With the study of a defect (r²SCAN, against HSE06's band edges), we obtain for the point defect Cl_i in zinc blende cadmium telluride in F-43m, No. 216 an E_f(defect) at EF = (EV + EC)/2 for the most favorable chemical potentials of 1.67 eV and an interstitial formation energy at mid-gap (elemental reference) of 0.17 eV. With DD-r²SCANH with spin-orbit coupling, we obtain for AgMg2AlS4 in Pmn21 a DD-r²SCANH direct–fundamental gap difference Eg,dir − Eg of 0.10 eV. Calculations on the (01-1) surface of CuV2O6 in P-1 with DFT (r2SCAN) yield a surface energy per unit area of 0.52 J m-2. Calculations on the point defect Bi_Hf in ordered Hf0.5Zr0.5O2 in P-4m2, No. 115 with the study of a defect (r²SCAN, against HSE06's band edges) yield an E_f(defect) at EF = (EV + EC)/2 for the most favorable chemical potentials of 0.34 eV. Calculations on the (10-1) facet of YIn7Se20 (yttrium indium selenide) in Cm, No. 8 with r²SCAN+rVV10 (remark: perhaps lowered by a distortion) yield a surface energy per unit area of 0.21 J m-2. With DFT (r2SCAN), we obtain for CaMnGe (calcium manganese germanide) in P4/nmm, No. 129 a ΔEf of -0.63 eV/atom. With r²SCANh, we obtain for Ca16MnSn15O48 (calcium manganese tin oxide) in P-1, No. 2 a calculated band gap of 3.58 eV. With DFT (r2SCAN), we obtain for a dilute Bi solute in TiFeGe2 (titanium iron germanide) in Pbam, No. 55 a dissolution energy of bismuth of 1.63 eV, a Bi dissolution enthalpy under solute-saturated conditions of 1.63 eV and a change in crystal volume on incorporating a single bismuth impurity of 11.2 Å3. With DFT (r2SCAN), we obtain for BiV3O9 (bismuth vanadium oxide) in C2221, No. 20 a net magnetic moment μ of 0.00 μB/atom. Calculations on TmFe4B (thulium iron boride) in P6/mmm, No. 191 with DFT (r2SCAN) (remark: 4f moments left out) yield a max. atomic moment of 2.77 μB, a net magnetization of 1.27 T, an absolute DOS spin polarization at EF of 8 % and an E(lowest non-FM order) − E(FM) of 26 meV per magnetic atom. Measurements on it find a saturation moment per atom of 0.193 μB (CeCo4B type, 4.2 K). With LDA against the same mixture relaxed again, we obtain for LaCoSb2 (lanthanum cobalt antimonide) in P4/nmm, No. 129 (compare: mixture) a ΔE_LDA vs. competing-phase mixture of 11 meV per atom. Calculations on magnesium orthogermanate in Pnma, No. 62 with DFT (r2SCAN) yield a rigidity modulus of 74 GPa and an E-modulus of 186 GPa. Experiment gives it a shear modulus of 72 GPa (olivine, single crystal, 298 K, isotropic average).